one H2S molecule on suspended monolayer 1H-MoS2 with a vacancy of one Mo atom and all six S atoms bonded to it by rev-vdW-DF2 on r²SCAN+rVV10 geometries (remark: r2SCAN+rVV10 missed its lab check on the few such cases measured; the empty opening is metastable; one such state, which may not be the lowest) → energy of the dissociatively chemisorbed state relative to the isolated molecule and sheet -3.57 eV
single H2 molecule on a pristine free-standing 1H-WS2 monolayer by rev-vdW-DF2 on r²SCAN+rVV10 geometries (remark: r2SCAN+rVV10 missed its lab check on the few such cases measured; the gas bonds to the opening on its way, and may stay there; the molecule splits and forms again on the way; partly strain, at r2SCAN+rVV10's lattice constant) → ΔE (free gas → permeation TS) 5.31 eV